First-principles data

crystal; system; method; remark; Zn 1s binding energy shift in the initial-state approximation, relative to the Zn mean in the pristine film [eV]; initial-state chemical shift of the Zn 1s XPS binding energy from the same atom's defect-free value [eV]
InGaZnO4 (amorphous); "Zn atom (bonded to 4 O; 3.98 Å from the defect) at an O vacancy holding one H (charge +1; as H on metal; the missing O was bonded to 1 In, 1 Ga and 2 Zn; nearest metals Ga at 2.0 Å, Zn at 2.2 Å, Zn at 2.4 Å, In at 3.0 Å and Ga at 3.1 Å)"; r²SCAN; "not checked against measurements; a learned potential made the glass; without the cell's charged background, about 0.2 eV higher per unit of positive charge; with the core hole its sign may differ"; -0.13; -0.43